Computed values

monoclinic ScLuAl₂Se₆ (space group P2₁/c) by r2SCAN -> V/N 23.3 Å³/atom
cubic LaAlO3 (space group Pm-3m), +1.5% biaxial strain in the (110) plane by SCAN -> strain energy per atom 6.601 meV atom⁻¹, avg. in-plane stress (+ = tension) 6.692 GPa
orthorhombic MoCrO₆ (space group Amm2), biaxially strained by +1.5% in the (001) plane by r2SCAN -> maximum first-shell Cr–neighbour separation r_max 1.785 Å, lattice strain Δd/d0 of the (001) planes -1.750 %
ordered ReSe₁.₅S₀.₅, nanosheet by GLLB-SC (remark: doubtful) -> me* 1.24 m_0